Computed values

With PBEsol, we obtain for charge-compensated Gd-doped tetragonal Hf₀.₅Zr₀.₅O₂ (P42/nmc) with Gd on 6.25% of cation sites and vacancies on 1.56% of O sites (Hf₁₅Zr₁₅Gd₂O₆₃ SQS supercell, one configuration, matched to the polar phase's (111) plane at -1% biaxial strain, own lowest-energy orientation) (remark: the same calculation in r2SCAN+rVV10 missed its lab check) a total energy relative to the ferroelectric orthorhombic (Pca2_1) film of 9.7 meV per formula unit.